DFT results

MACE-MPA-0 (machine-learned potential) predicts that Cu3In (I4/mmm, no. 139) (on the lattice of Cu3Al) has a lowest zone-center optical phonon frequency (negative if imaginary) of 130.3 cm^-1.
DFT (PBEsol) gives Y2ZnGa (P4/mmm, no. 123) a c13 of 54.48 GPa, a c33 of 105.9 GPa, a c44 of 57.45 GPa, a direction-averaged Drude plasma frequency of 3.453 eV, a free-carrier plasma energy in the ab plane of 3.604 eV and a ħω_p,c of 3.130 eV.
PET-OMat-S (machine-learned potential) gives Ta5Rh (Cmmm) a heat of formation of -0.19 eV/atom.
hybrid DFT (HSE06) predicts that Mg3SSeTe (Imm2, no. 44) has a cell volume per atom of 27.3 Å³ per atom.
DFT (PBEsol) gives Re3N (P-6m2) a lowest zone-center optical phonon frequency (negative if imaginary) of 126.3 cm^-1.
DFT (PBEsol) gives Ti2HfGa5 (I4mm, no. 107) (on the lattice of Sc2HfGa5) a mean density of states in a window of roughly ±0.2 eV centred on EF of 0.602 states/eV per atom.
r²SCAN+rVV10 gives ordered PbS0.25Te0.75 (C2/m, no. 12) a heat of formation of -0.53 eV/atom.
DFT (r2SCAN) predicts that YPdAlSi2 (I-4m2) has a basal-plane ρe-ph at 300 K of 49.25 μΩ·cm, a 300 K lattice-scattering resistivity along c of 35.58 μΩ·cm, a λep of 0.421 and an electron mean free path (EMFP) at 300 K of 6.595 nm.
hybrid DFT (HSE06) predicts that Y2Co3Ge (R-3m, no. 166) has a c33 of 241.5 GPa, a c44 of 24.06 GPa, a highest Γ-point phonon frequency of the simulation cell of 301.5 cm^-1, a ν_VRH of 0.339, a longitudinal sound velocity vl (polycrystalline) of 5.026 km/s and a S-wave velocity of the polycrystalline material of 2.482 km/s.
PET-OMat-S (machine-learned potential) gives Rb2KTlCl4 (P2/m, no. 10) a Voigt–Reuss–Hill shear modulus of 7.89 GPa, a Hill-averaged Young's modulus of 20.21 GPa, a ν_VRH of 0.280, a longitudinal sound velocity vl (polycrystalline) of 2.821 km/s, a S-wave velocity of the polycrystalline material of 1.560 km/s and a Debye temperature derived from elastic moduli of 157.3 K.
PET-MAD-S 1.6 (machine-learned potential) gives RaHfO3 (Pm-3m, no. 221) a cell volume per atom of 15.3 Å³ per atom.
mBEEF gives ZnHgSn2As4 (I-4, no. 82) an energy relative to the composition-weighted average of HgSnAs2 and ZnSnAs2 in their I-42d forms of 5.685 meV atom⁻¹.